Computed values

At the DFT (LDA) level, TiCr₂ [Fd-3m, no. 227] shows a density of states within about 0.4 eV of the Fermi energy of 0.695 states/eV per atom.
According to revTPSS, HfZrNb₄Al₈ [P4/mmm, no. 123] has a density of states within about 0.4 eV of the Fermi energy of 0.436 states/eV per atom.
According to vdW-DF3-opt2, a neutral interstitial oxygen atom in W₃Mo [P4/mmm, no. 123] (32-atom cell) has a density of states within about 0.4 eV of the Fermi energy of 0.548 states/eV per atom.
At the vdW-DF3-opt1 level, neutral silver on the indium site in YScAgIn [F-43m, no. 216] (32-atom cell) shows a density of states within about 0.4 eV of the Fermi energy of 0.933 states/eV per atom.
According to r²SCAN+SOC, a beryllium-for-aluminum substitution (next to 3 C) in Al₈C₃N₄ [R-3m, no. 166] (1 in 24) has a density of states within about 0.4 eV of the Fermi energy of 0.108 states/eV per atom.
According to rev-vdW-DF2, a neutral vacancy on the yttrium sublattice in Y₂Pt₂Bi [P4/mbm, no. 127] (30-atom cell) has a density of states within about 0.4 eV of the Fermi energy of 0.455 states/eV per atom.
According to r²SCAN+rVV10+SOC, a cadmium-for-aluminum substitution (13-fold site) in LaIr₂PdAl₄ [R-3m, no. 166] (1 in 16) has a density of states within about 0.4 eV of the Fermi energy of 0.380 states/eV per atom.
According to MS-B86bl, neutral niobium on the rhodium site in Nb₂Mn₃Rh [P6₃/mmc, no. 194] (36-atom cell) has a density of states within about 0.4 eV of the Fermi energy of 1.084 states/eV per atom.
According to DFT-PBEsol, Cu substituting for Ag in ScPd9Ag2 [P4/mmm] (1 in 8) has a density of states within about 0.4 eV of the Fermi energy of 0.862 states/eV per atom.
According to DFT (LDA), a platinum-for-gold substitution in Li₂AuSn₂ [Fddd, no. 70] (1 in 6) has a density of states within about 0.4 eV of the Fermi energy of 0.283 states/eV per atom.
At the DFT-r2SCAN level, a neutral O interstitial in SrAl [Cmcm] (32-atom cell) shows a density of states within about 0.4 eV of the Fermi energy of 0.631 states/eV per atom.
At the DFT-PBEsol level, a rhodium-for-hafnium substitution in AlB2-type HfB₂ [P6/mmm, no. 191] (1 in 8) shows a density of states within about 0.4 eV of the Fermi energy of 0.206 states/eV per atom.
According to r²SCAN-L, Cu2CdAlTe4 [Fmm2] has a density of states within about 0.4 eV of the Fermi energy of 0.530 states/eV per atom.
According to DFT-r2SCAN, Zr substituting for Hf in Hf4Mn [I4/m] (1 in 20) has a density of states within about 0.4 eV of the Fermi energy of 0.904 states/eV per atom.
According to r²SCAN-L, a neutral vacancy on the germanium sublattice in HgGeTe [P3m1, no. 156] (27-atom cell) has a density of states within about 0.4 eV of the Fermi energy of 0.284 states/eV per atom.
According to DFT-HSE06, Bi substituting for In in rock-salt InAs [Fm-3m] (1 in 16) has a density of states within about 0.4 eV of the Fermi energy of 0.430 states/eV per atom.